compound	symmetry	case	theory	remark	result
La11Y5O24	C2	electrons	HSE06 + SOC	-	Seebeck coefficient at 600 K (doping 1e+18 per cm³) -519 μV/K; Seebeck coefficient at 600 K (doping 1e+19 per cm³) -323 μV/K; Seebeck coefficient at 600 K (doping 1e+20 per cm³) -144 μV/K; Seebeck coefficient at 600 K (doping 1e+21 per cm³) -28 μV/K
Zn₂CoWO₆	R3, No. 146	300 K	r2SCAN+U	-	lattice thermal conductivity (a) 2.7 W/(m K); lattice thermal conductivity (b) 2.7 W/(m K); lattice thermal conductivity (c) 2.4 W/(m K)
Rb₂CaH₄	I4/mmm, No. 139	-	DFT-r2SCAN	-	rms displacement along one axis at 298 K (Rb) 0.158 Å; rms displacement along one axis at 298 K (Ca) 0.116 Å; rms displacement along one axis at 298 K (H) 0.212 Å
Sr₃Si₂B₆O₁₆	P1̄, No. 2	p-type carriers	HSE06 + SOC	The holes are so heavy that they may hop rather than move in bands, which the calculation assumes	Seebeck coefficient at 300 K (doping 1e+18 per cm³) 754 μV/K; Seebeck coefficient at 300 K (doping 1e+19 per cm³) 555 μV/K; Seebeck coefficient at 300 K (doping 1e+20 per cm³) 358 μV/K; Seebeck coefficient at 300 K (doping 1e+21 per cm³) 167 μV/K